{"compound": "K2AuCuSe2", "space_group": "C2/m, monoclinic", "system": "+0.75% isotropic strain within the (010) plane", "method": "DFT-HSE06", "longest distance from K to its first shell of neighbours [Å]": 3.660, "strain normal to the (010) plane [%]": -0.491}
{"compound": "K2CdGe", "space_group": "Cmcm", "system": "at 2 GPa", "method": "DFT-HSE06", "longest distance from K to its first shell of neighbours [Å]": 4.304, "change in volume [%]": -9.333}
{"compound": "K2CdSiTe4", "space_group": "Fmm2, orthorhombic", "system": "+2.25% isotropic strain within the (010) plane", "method": "DFT-HSE06", "longest distance from K to its first shell of neighbours [Å]": 4.367, "strain normal to the (010) plane [%]": -1.073}
{"compound": "CsKTi2O12I2", "space_group": "C2, monoclinic", "system": "+0.8% isotropic strain within the (001) plane", "method": "DFT-HSE06", "longest distance from K to its first shell of neighbours [Å]": 2.995, "strain normal to the (001) plane [%]": -0.867}
{"compound": "K2Ti4O9 (potassium tetratitanate)", "space_group": "C2/m, monoclinic", "system": "+2.4% [010] uniaxial strain", "method": "DFT-HSE06", "longest distance from K to its first shell of neighbours [Å]": 3.562, "mean transverse strain [%]": -0.746}
{"compound": "CsKI2O6", "space_group": "Pm, monoclinic", "system": "-0.75% isotropic strain within the (001) plane", "method": "DFT-HSE06", "longest distance from K to its first shell of neighbours [Å]": 3.763, "strain normal to the (001) plane [%]": 0.631}
{"compound": "K2Li4SbAs", "space_group": "Pmm2, orthorhombic", "system": "+1.5% isotropic strain within the (001) plane", "method": "DFT-r2SCAN", "longest distance from K to its first shell of neighbours [Å]": 3.807, "strain normal to the (001) plane [%]": -1.293}
{"compound": "KPH", "space_group": "P1, triclinic", "system": "-3% [100] uniaxial strain", "method": "DFT-PBEsol", "longest distance from K to its first shell of neighbours [Å]": 2.690, "mean transverse strain [%]": 0.004}
{"compound": "RbKOsO2F4", "space_group": "Cm", "system": "at 16 GPa", "method": "DFT-HSE06", "longest distance from K to its first shell of neighbours [Å]": 2.911, "change in volume [%]": -24.22}
{"compound": "KCO2H", "space_group": "Cmcm, orthorhombic", "system": "-2% isotropic strain within the (100) plane", "method": "DFT-HSE06", "longest distance from K to its first shell of neighbours [Å]": 3.516, "strain normal to the (100) plane [%]": 1.227}
{"compound": "K2S3 (potassium trisulfide)", "space_group": "Cmc2_1, orthorhombic", "method": "DFT-PBEsol", "longest distance from K to its first shell of neighbours [Å]": 3.579}